Mn5C2 (space group C2/c), no spin by r²SCAN+rVV10 -> E_f 0.2 eV atom⁻¹
rubidium dititanate (space group C2/m, monoclinic) by HSE06 -> E_f -2.8 eV atom⁻¹
Ba3In2Te2S4 (space group Imm2, orthorhombic) by r2SCAN -> E_f -1.6 eV atom⁻¹
AgMg2InTe4 (space group Pmn21, orthorhombic) by r²SCAN+rVV10 -> E_f -0.7 eV atom⁻¹
Ag2HgGeTeSe3 (space group P1, triclinic) by r²SCANh -> E_f -0.3 eV atom⁻¹
Ta2Se (space group P4/nmm, tetragonal) by r²SCAN+rVV10 -> E_f -0.5 eV atom⁻¹
Heusler ScCu2In (space group Fm-3m) by r²SCAN+rVV10 -> E_f -0.4 eV atom⁻¹
GaAl2N3 (space group Cmc21, orthorhombic) by r2SCAN -> E_f -1.3 eV atom⁻¹